{"formula": "orthorhombic Nb3B4(100) surface", "sg": "Immm, No. 71", "case": "4.7 Å film", "xc": "r²SCAN", "specific surface energy [J/m2]": 3.3}
{"formula": "CrCo5", "case": "(100) film, about 7 Å thick ({110} on the underlying cubic axes), with Rh for the outermost Co", "xc": "LDA", "remark": "doubtful", "average DOS within approximately ±0.2 eV of the Fermi level [states/eV per atom]": 1.581, "degree of spin polarisation around EF [%]": -15.40, "largest atomic spin magnetic moment [μ_B]": 1.101}
{"formula": "CaY2ZrO6", "sg": "R3", "case": "Ba substituting for Y (site 2 of 2), 1 in 8", "xc": "r²SCAN", "energy of substitution [eV]": 5.2}
{"formula": "orthorhombic Tl2PdClBr3(010) surface", "sg": "Amm2, No. 38", "case": "10.1 Å film", "xc": "mBEEF", "calculated band gap [eV]": 1.8}